Calculated properties

1. TiTaGe2 (Amm2): DFT-LDA lowest optical phonon at the zone centre (negative if imaginary) 94.94 cm⁻¹
2. SrZrO₂ (R3m): DFT (PBEsol) lowest optical phonon at the zone centre (negative if imaginary) 90.42 cm⁻¹
3. HfSn₄S₁₀ (C2/m): MACE-MPA-0+D3(BJ) (machine-learned potential) lowest optical phonon at the zone centre (negative if imaginary) 45.51 cm⁻¹
4. ordered Hf₀.₇₅Ti₀.₂₅C (P4/mmm): PET-MAD-S 1.6 (machine-learned potential) lowest optical phonon at the zone centre (negative if imaginary) 102.0 cm⁻¹